Crystal, Symmetry, System, Functional, Remark, Result, lab value
Zr3NbO, "Pm-3m, cubic", "S on the O site, on 1 of 8 sublattice sites", r2SCAN, -, length of lattice vector a 4.527 angstrom; average distance from the dopant site to its 6 nearest neighbors 2.383 angstrom; change in average atomic volume 2.748 %, -
MgZn7S4Se4, "P3m1, trigonal", "neutral S vacancy defect (site 3 of 4), 48 atoms per supercell, pure elements as reference", HSE06, doubtful: it includes the strain energy of another functional's geometry, energy of formation 3.96 eV, -
orthorhombic calcium titanate, -, "Ta on the Ti site, Ta doping level: 25%", PBEsol, -, computed gap between the highest occupied and lowest unoccupied levels 0.000 eV, -
Ti3Ir2Pt, "P4/mmm, tetragonal", "(101) slab, t_film = 11.1 Å", PBEsol, -, surface energy γ 2.61 J m-2, -
PdAu3Ag5Sn3, "P3m1, trigonal", "neutral Pd vacancy defect, 48-atom simulation cell", HSE06, -, average DOS within approximately ±0.4 eV of the Fermi level 0.293 states/eV per atom, -
anatase TiO2, I41/amd, "(101) surface, 14.0 Å film", HSE12s, -, electron affinity 4.47 eV, "TiO2 (anatase, I41/amd): electron affinity = 4.1 eV (conduction band minimum relative to vacuum)"
AlSb, Pa-3, "Cd substituting for Al, 1 in 16", r2SCAN, -, substitutional energy 0.38 eV, -
Al7As2Sb5, P1, "neutral Sb-on-Al antisite (site 7 of 7), 42-atom cell", LDA, doubtful, total spin moment ms of the cell 0.218 μB; maximum local spin moment 0.080 μB, -
Pt5Ni4, "C2/m, monoclinic", -, r2SCAN, -, total magnetic moment per atom 0.63 Bohr magnetons per atom, -
CsTlZn2Sb2, P-3m1, -, r²SCAN+SOC, -, harmonic average of the effective mass of holes over crystal directions 0.161 m_0, -
Pd4Ni2Ge2Si, "Amm2, orthorhombic", -, HISS, -, computed band gap 0.00 eV, -
orthorhombic strontium stannate, "Pnma, orthorhombic", "Bi on the Sr site, on 1 of 8 sublattice sites", r2SCAN, -, length of lattice vector a 5.784 angstrom; unit cell dimension b 8.115 angstrom; cell parameter along the c axis 5.738 angstrom; average distance from the dopant site to its 8 nearest neighbors 2.574 angstrom; change in average atomic volume 1.576 %, -
HfTi3Ge2Si6, "C2, monoclinic", "Al on the Ge site (10-fold site), on 1 of 6 sublattice sites", SevenNet-0 (machine-learned potential), -, substitutional energy 0.00 eV, -
LaZn2As2, "P-3m1, trigonal", "(11-20) slab, t_film = 8.5 Å", HSE06, doubtful: it includes the strain energy of another functional's geometry, surface energy γ 0.78 J m-2, -
LaYBi2, "R-3m, rhombohedral", "(11-20) slab, t_film = 11.3 Å", PET-OMat-S (machine-learned potential), -, surface energy γ 0.87 J m-2, -
TiV3O6, "R3, rhombohedral", -, SevenNet-l3i5 (machine-learned potential), -, atomic volume 10.7 Å3/atom, -
Ag2Ga2SSe3, "C2, monoclinic", -, r2SCAN, -, computed min. direct gap 1.067 eV, -
TaAl2, "Pnma, orthorhombic", "neutral Al vacancy defect (site 1 of 2), 24-atom supercell, Ta-rich conditions", r2SCAN, -, energy of formation 1.85 eV, -
GaB2P2Sb, "P3m1, trigonal", "neutral interstitial B, 24-atom simulation cell", r2SCAN, "doubtful: the moment doesn't fit the electron count, so bands are partly filled on this k-mesh", total spin moment ms of the cell 0.778 μB; maximum local spin moment 0.107 μB, -
VIr7, "Fm-3m, cubic", "neutral Ir vacancy defect (next to 12 Ir), 32-atom supercell, Ir-rich conditions", r²SCAN+D3(BJ), -, energy of formation 2.20 eV, -
Fe10B4GaGe, "I422, tetragonal", -, r2SCAN, -, "average DOS within approximately ±0.4 eV of the Fermi level 0.503 states/eV per atom; spin polarization P close to the Fermi level -38.37 %; maximum local spin moment 2.628 μB; energy of mixing ΔE_mix (reference states: Fe5B2Ga and Fe5B2Ge, both in space group I4/mcm) -1.517 meV per atom", -
La2ScInO6, "P21/c, monoclinic", "(010) slab, t_film = 5.7 Å", PBEsol, -, valence band maximum below the vacuum level 4.99 eV, -
CrRh2Se4, P-1, -, MS-B86bl, -, average DOS within approximately ±0.4 eV of the Fermi level 0.353 states/eV per atom; maximum local spin moment 3.324 μB, -
InAl5PAs5, "Cm, monoclinic", -, PBEsol, -, enthalpy of formation -0.40 eV/atom, -
orthorhombic tin selenide, "Pnma, orthorhombic", "Ag on the Sn site, on 1 of 16 sublattice sites", rVV10, -, computed largest gap near EF 0.531 eV; computed gap between the highest occupied and lowest unoccupied levels 0.000 eV, "undoped SnSe (orthorhombic, Pnma): band gap = 0.9 eV"
NbMoS2Se2, -, "Te on the S site (next to 1 Mo and 2 Nb) in a sheet, on 1 of 12 sublattice sites", PBEsol, -, average DOS within approximately ±0.4 eV of the Fermi level 0.585 states/eV per atom, -
BaSr3S4, P63/mmc, -, LDA, doubtful: it includes the strain energy of another functional's geometry, enthalpy of formation -2.34 eV/atom, -
WSTe, -, atomically thin sheet, EV93, doubtful, valence band maximum below the vacuum level 5.40 eV, -
Sc4Se3S, "Cmmm, orthorhombic", "Cl on the Se site (site 2 of 2), on 1 of 12 sublattice sites", HSE06, -, average DOS within approximately ±0.4 eV of the Fermi level 0.388 states/eV per atom, -
Au3Ag4, "C2/m, monoclinic", "(001) slab, t_film = 12.5 Å", PBEsol, doubtful, average DOS within approximately ±0.2 eV of the Fermi level 0.254 states/eV per atom, -
La2Ru2GeSi, "P4mm, tetragonal", -, optB88-vdW, -, average DOS within approximately ±0.4 eV of the Fermi level 0.690 states/eV per atom, -
corundum-type vanadium sesquioxide, "R-3c, rhombohedral", -, r²SCAN+D3(BJ)-ATM, -, total magnetic moment per atom 0.80 Bohr magnetons per atom, -